Calculations on Cl on O's site next to N on O's site in monoclinic ZrO2 [P21/c] (charge +3, spin 1/2, on the O site with 3 Zr at a mean 2.09 Å and the O site with 3 Zr at a mean 2.09 Å, about C1 symmetry, nucleus: Zr with 7 O at 2.03 to 2.28 Å, 3.1 Å from the atom with the most spin) with DD-PBE0 on HSE06 geometries yield a quadrupole coupling eQVzz/h of ⁹¹Zr of -27.7 MHz and a net spin on the atom (in its Voronoi cell) of 0.011 electrons.